Calculated properties

| Formula | System | Method | Remark | Energy of the crystal that it was cut from relative to the bulk monoclinic (P21/c) phase [meV per cation] |
|---|---|---|---|---|
| unsupported 6-cation-layer Hf0.5Zr0.5O2 (001) slab cleaved from the tetragonal P42/nmc phase | indices based on a 3.6 × 3.6 × 5.2 Å unit cell, alternating Hf/Zr layers, 1 substitution(s) of 2 Cl for one O per 26 Å² on each side | LDA on r2SCAN+rVV10 geometries | not checked against measurements | 84.5 |